Calculations on Ga₅AlP₂As₄ (space group Pmm2, #25) with PBEsol yield a formation energy per atom of -0.35 eV per atom.
With r2SCAN, we obtain for CaAg₂Si₂ (space group I4/mmm, #139) an average volume per atom of 19.0 A^3/atom.
With SevenNet-0 (machine-learned potential), we obtain for Ge₂SeTe (space group Cm, #8) (remark: without LO-TO splitting) a highest phonon wavenumber at q = 0 (without LO–TO splitting) of 177 cm^-1.
With PBEsol+D3(BJ), we obtain for Cd3SbCl3 (space group Pm) a conduction-band effective mass of 0.18 m_0.
With r2SCAN, we obtain for TaCo₂Al₅ (space group I4/mmm, #139) (at a pressure of 1.5 GPa) an a of 3.880 angstrom, a lattice parameter c of 14.18 angstrom, a ρ of 6.748 g/cm^3, a mean nearest-neighbour (NN) spacing of 2.467 angstrom, a shortest Ta nearest-neighbour distance of 2.744 angstrom and a distance from Ta to its farthest first-shell neighbor of 2.850 angstrom.
Calculations on C₄H₄GaI₃N₂ (space group P-1, #2) (+1.6% equibiaxial strain in (001)) with HSE06+D3(BJ) yield a calculated bandgap of 3.34 eV.
With r2SCAN, we obtain for TlInSe (space group C2/m, #12) (+1% equibiaxial strain in (001)) a distance from Tl to its farthest first-shell neighbor of 3.473 angstrom.
Calculations on TiP (space group I4₁md, #109) with r2SCAN yield an average volume per atom of 15.7 A^3/atom.
Calculations on Ni₃Sb₂ (space group Ibam, #72) with PBEsol (remark: without LO-TO splitting) yield a highest phonon wavenumber at q = 0 (without LO–TO splitting) of 315 cm^-1.
Calculations on TiRuO₃ (space group R3c, #161) with PBEsol yield a calculated bandgap of 0.32 eV.
With PBEsol, we obtain for KScIn2Br6 (space group R3) (at 6 GPa) a ρ of 4.983 g/cm^3, a mean nearest-neighbour (NN) spacing of 2.696 angstrom, a shortest Sc nearest-neighbour distance of 2.552 angstrom, a distance from Sc to its farthest first-shell neighbor of 2.572 angstrom and a relative volume change of -23.49 %.
With r2SCAN+D3(BJ), we obtain for Rb₆GaBAs₄ (space group C2, #5) a conduction-band effective mass of 0.36 m_0.
With SOGGA, we obtain for In₅GaP₅Sb (space group Pmm2, #25) an average volume per atom of 25.5 A^3/atom.
Calculations on Y4AgZn (space group P4/mmm) with PBEsol yield an electronic density of states near the Fermi level (within about 0.2 eV) of 1.418 states/eV per atom.
Calculations on V₂CrIr₉ (space group P4/mmm, #123) with PBEsol+DMFT yield a maximum long-time d-shell magnetic moment in the paramagnetic phase of 1.399 μB, a max. d-shell μ_inst of 2.434 μB and a mass enhancement m*/m of 1.651.
Calculations on Zn₂Sc₂S₂Se₃ (space group P-3m1, #164) with SCAN+rVV10 yield a calculated bandgap of 0.79 eV.
With SG4, we obtain for Pb₃Sc₂O₆ (space group I4/mmm, #139) a lowest zone-center optical phonon frequency (negative if imaginary) of -86.22 cm^-1.
With PBEsol, we obtain for W2CoPt2Ni (space group P4mm) an average volume per atom of 13.6 A^3/atom.
Calculations on WNi₇ (space group Fm-3m, #225) with PET-OMat-S (machine-learned potential) yield a bulk modulus of 218 GPa.
Calculations on CoRh₆Ag (space group P4/mmm, #123) with PET-OMat-S (machine-learned potential) (remark: not the ground state) yield a modulus of rigidity (Hill average) of 91.28 GPa, a Hill Young's modulus EH of 236.8 GPa, a maximum zone-centre phonon frequency ω_max of the modelled cell of 229.0 cm^-1, a VRH Poisson's ratio of 0.297, a polycrystalline longitudinal elastic wave velocity vl of 5.247 km/s and a transverse wave speed cT in a polycrystalline solid of 2.819 km/s.
Calculations on Li2PbGeS3Se (space group Cm) (Cm order with 50% unlike pairs) with r2SCAN yield an average volume per atom of 21.7 A^3/atom.
With HSE06, we obtain for MnMo₅ (space group Cmmm, #65) (remark: not the ground state) an average volume per atom of 15.4 A^3/atom.
Calculations on PtTe2 (space group Pa-3) with rev-vdW-DF2 yield a formation energy per atom of -0.24 eV per atom. As measured, PtTe2 (P-3m1) has a formation enthalpy of -14 kcal/mol (298 K).
Calculations on CaNiO₃ (space group P6₃mc, #186) with HSE06 yield a formation energy per atom of -1.67 eV per atom.
Calculations on Li₂Lu₂Pd₂SiGe (space group R3m, #160) with HSE06 yield an average volume per atom of 16.2 A^3/atom.
With GW (G0W0@HSE06), we obtain for BaCaNH (space group P63mc) a calculated minimum vertical band gap of 2.870 eV.
Calculations on RuCoSi₄ (space group R-3m, #166) (at a pressure of 15 GPa) with PBEsol yield an average volume per atom of 12.7 A^3/atom.
With Stillinger-Weber (force field), we obtain for Zn₅HgS₄Se₂ (space group P3m1, #156) (remark: without LO-TO splitting) a highest phonon wavenumber at q = 0 (without LO–TO splitting) of 458 cm^-1.
With HSE06, we obtain for Hg3Zn2Te5 (space group R3m) (remark: doubtful: it includes the strain energy of another functional's geometry) a formation energy per atom of -0.39 eV per atom.
With MS0, we obtain for Ga₂BNP₂ (space group Cm, #8) (remark: doubtful: it includes the strain energy of another functional's geometry) a formation energy per atom of -0.33 eV per atom.
With SevenNet-0 (machine-learned potential), we obtain for TaNb₃W₂Mo₆ (space group Immm, #71) (remark: without LO-TO splitting) a highest phonon wavenumber at q = 0 (without LO–TO splitting) of 218 cm^-1.
With rVV10, we obtain for TcF₆ (space group R-3, #148) (at a pressure of 2 GPa) an average volume per atom of 12.4 A^3/atom.